Computed values

We ran r2SCAN on Fe3Te4 (C2/m) and found that its cell volume per atom is 25 Å³ per atom.
We ran r2SCAN on Zr8PdBiAs3Te8 (R-3m) and found that its cell volume per atom is 26 Å³ per atom.
When NaTlTe2 (I-42d) is calculated with r²SCAN+rVV10, the cell volume per atom is 39 Å³ per atom.
We ran r²SCAN+rVV10 on Be3TeSe2 (Cc) and found that its cell volume per atom is 19 Å³ per atom.